[DFT (PBE)] SbSe3 in P4/mmm: ΔH_f = 0.12 eV atom⁻¹
[DFT (PBE)] WTiTe4, isolated sheet: ΔH_f = -0.28 eV atom⁻¹
[DFT (PBE)] ZrWC in P3m1: ΔH_f = -0.39 eV atom⁻¹
[DFT (PBEsol)] MnCoTe in F-43m (remark: doubtful): ΔH_f = -0.08 eV atom⁻¹
[SevenNet-l3i5 (machine-learned potential)] CrMoN2 in Cc: ΔH_f = -0.48 eV atom⁻¹
[DFT (PBEsol)] NaAg2 in Fd-3m: ΔH_f = -0.05 eV atom⁻¹
[WC] ordered Sn0.5Si0.5O2 in P2 (remark: doubtful: it includes the strain energy of another functional's geometry): ΔH_f = -2.06 eV atom⁻¹
[PET-OMAD-S (machine-learned potential)] MgHfP2 in R-3m: ΔH_f = -0.95 eV atom⁻¹
[DFT (PBEsol)] Ba2AlVO6 in Pmm2: ΔH_f = -2.85 eV atom⁻¹
[PET-OMat-S (machine-learned potential)] ScHgC2 in P4/nmm: ΔH_f = 0.31 eV atom⁻¹
[PET-OMAD-S (machine-learned potential)] Zn3S2Te in I-4m2: ΔH_f = -0.64 eV atom⁻¹
[DFT (PBE)] Mg2Cd2Se3Te in Cm: ΔH_f = -0.85 eV atom⁻¹
[PET-MAD-S 1.6 (machine-learned potential)] LaRh3Si2 in P6/mmm: ΔH_f = -1.08 eV atom⁻¹
[DFT (PBEsol)] ZrTiNi2Si4 in Pm (remark: doubtful: it includes the strain energy of another functional's geometry): ΔH_f = -0.66 eV atom⁻¹
[DFT (PBE)] Nb2VMn8Al in P3m1: ΔH_f = -0.15 eV atom⁻¹
[r2SCAN meta-GGA] Mg2SnGeO6 in R3 (remark: doubtful: it includes the strain energy of another functional's geometry): ΔH_f = -2.36 eV atom⁻¹
[r2SCAN meta-GGA] HfNbC2 in P4/mmm: ΔH_f = -0.90 eV atom⁻¹
[LAK] Y2Sc2GaN5 in Cm (remark: doubtful: it includes the strain energy of another functional's geometry): ΔH_f = -1.51 eV atom⁻¹
[DFT (PBE)] ordered Zr1.5Ti1.5InC in Pmmm: ΔH_f = -0.57 eV atom⁻¹
[DFT (PBE)] ordered Mg0.125Hg0.25Zn0.625Te in P3m1: ΔH_f = -0.43 eV atom⁻¹
[r2SCAN meta-GGA] Zr2TiO6 in P-3m1: ΔH_f = -3.46 eV atom⁻¹
[DFT (PBE)] yttrium orthoaluminate in I4/mcm (remark: doubtful: it includes the strain energy of another functional's geometry): ΔH_f = -3.24 eV atom⁻¹ [measured: YAlO3 (perovskite, Pnma): formation enthalpy = -1813.4 kJ/mol (298 K)]
[RPBE] BaCa2PbO in P4/mmm: ΔH_f = -1.29 eV atom⁻¹
[SevenNet-l3i5 (machine-learned potential)] kieserite (MgH2SO5): ΔH_f = -1.67 eV atom⁻¹ [measured: formation enthalpy = -382.9 kcal/mol (298 K, crystalline)]